Q: What does ωB97M-V/SMD//B3LYP-D4 give for the sixth transition state in the aqueous cleavage of the Ge-O bond of GeF3-OSi(OH)3 (a cluster model of a silicate of Ge) by H3PO4 (3 further explicit waters, etchant at 1 mol/L, associative path; at this point: Ge-O breaks)?
A: The q_IAO(central Ge) is 1.88 e and the IAO partial charge of the leaving oxygen atom is -0.92 e.

Q: What does ωB97M(2) with measured sublimation enthalpies and rev-vdW-DF2's formation energy of the solid give for the reaction TaI5(g) + 3 Al(CH3)3(g) → Al3Ta(s) + 2 C2H6(g) + 5 CH3I(g) (remark: the same calculation in ωB97M-V missed its lab check)?
A: The 298 K reaction enthalpy is 1.69 eV.

Task: estimate the DFT (PBEsol) result for the band of the C-C stretch of CH bonded to two C and two Ru (mixed with the bend of CH bonded to two C and two Ru; C-C stretch of CH bonded to two C and Ru; one mode per cell) at the reacting site after the step RuCp2 → C10H9Ru* + H* (RuCp2 dissociates at a C-H bond of a ring) on p(2×2)-O on Ru(0001) at a quarter monolayer in hcp hollows (A_cell = 1.0 nm²) (remark: the product may have lower forms).
Answer: mean length of the bonds involved in the stretch 1.481 Å

Q: What does DFT (r2SCAN) give for an O atom (bonded to 3 In; 2.96 Å from the defect) at an O vacancy holding two H (charge +2; as one H on metal and a hydroxyl; the missing O was bonded to 1 In, 1 Ga and 1 Zn; nearest metals Zn at 1.9 Å, Ga at 2.1 Å, In at 2.9 Å, Ga at 3.3 Å and Ga at 3.3 Å) in non-crystalline In–Ga–Zn oxide with [In]:[Ga]:[Zn] = 1:2:1 (remark: such values missed their lab check; a learned potential made the glass)?
A: The oxygen-17 quadrupolar coupling C_Q is 4.99 MHz and the EFG tensor asymmetry is 0.43.

Q: What does DD-PBE0 give for interstitial H in a non-crystalline In-Ga-Sn mixed oxide (In:Ga:Sn = 4:1:1 by moles of metal) (number of atoms: 155, sample index: 6, Fermi level: CBM, reference: ½H₂) (remark: a learned potential made the glass; not checked against measurements; includes a lasting rearrangement of the glass)?
A: The formation energy of the charge -1 defect at its most stable site as an OH group with two electrons trapped alongside is -0.40 eV.

Task: estimate the r2SCAN+rVV10 result for TiI4 adsorbed on bare monoclinic ZrO2(-111) (coverage 0.75 per nm², intact) (remark: not checked against measurements; at best metastable, as a reacted form is lower in r2SCAN+rVV10).
Answer: adsorption energy (negative if bound) -3.21 eV

Task: estimate the binary-encounter-Bethe (BEB) theory on G0W0 levels//ωB97X-D3(BJ) result for gaseous ReH2 (name: rhenium dihydride) (remark: not checked against measurements; a ground state's spin is unsure).
Answer: peak electron-impact total ionization cross section (TICS) 7.30 Å² and electron energy E_max at peak ionization cross section 62 eV

Task: estimate the LAK with a full core hole on r2SCAN geometries result for an O atom (neighbours Ga at 1.86 Å (which has 4 O), Ga at 1.87 Å (4 O), Ga at 1.92 Å (4 O); 2.07 Å from the defect) at an O vacancy (charge +2; the missing O was bonded to 3 Ga; nearest metals Ga at 2.1 Å, Ga at 2.2 Å, Ga at 3.0 Å, Ga at 3.1 Å and Ga at 3.3 Å) in Ga₂O₃ in the amorphous phase (broadening = 1 eV, energy calibrated to expt. ZnO peak) (remark: such values missed their lab check; a learned potential made the glass).
Answer: O K-edge absorption onset at a cross section of 0.25 Mb 532.85 eV, E_centroid (O K-edge XAS, 528–548 eV) 538.66 eV, O K-edge XAS peak position (1st of 2 peaks) 533.9 eV and energy position of oxygen K-edge XANES peak 2 of 2 536.9 eV

Q: What does RPBE//rev-vdW-DF2 give for the dissociation of adsorbed ZrBr₂ into adsorbed ZrBr and adsorbed Br on the Si-terminated (021) surface of ZrSi₂ (c < a < b setting) (remark: this method puts whole depositions too far uphill)?
A: The ΔE of reaction with adsorbates at infinite separation is 0.00 eV.

Task: estimate the transition-state theory on PBEsol with r2SCAN+rVV10's prefactor result for a single Co adatom at a close-packed step of Pt(100) (remark: the same calculation in r2SCAN+rVV10 missed its lab check on barriers).
Answer: step-down hop rate per path at 25 °C 4.9e-08 s⁻¹, step-down hop rate per path at 100 °C 0.00051 s⁻¹, step-down hop rate per path at 250 °C 19 s⁻¹ and step-down hop rate per path at 400 °C 6700 s⁻¹

Task: estimate the HISS result for the Ag_Si defect in 3C-silicon carbide (space group F-43m) (M_tot = 2 μ_B at q = -1, M_tot = 1 μ_B at q = -2) (remark: the spin is unsure; this method missed its lab check).
Answer: (-1/-2) level relative to the valence band maximum 2.36 eV and (-1/-2) level's depth below the conduction band minimum 0.39 eV

Q: What does DFT (r2SCAN) give for an In atom (bonded to 6 O at 2.12 to 2.30 Å) in non-crystalline In–Ga–Zn oxide with [In]:[Ga]:[Zn] = 1:4:1 (no defects, quench #8) (remark: such values missed their lab check, which had only other elements; a learned potential made the glass)?
A: The ¹¹⁵In quadrupole coupling C_Q (eQV_zz/h) is -200 MHz and the EFG tensor asymmetry is 0.33.